Simulation summary

formula & symmetry & method & magnetic anisotropy constant [MJ/m³] & magnetic anisotropy energy [meV per magnetic atom] & magnetic anisotropy field [T] & magnetic hardness parameter & bound on the energy product [kJ/m³] & spin magnetisation [T] \\
\hline
Ni2RhPt8 & C2/m & r²SCAN+SOC & 2.03 & 0.67 & 13 & 4.10 & 30 & 0.39 \\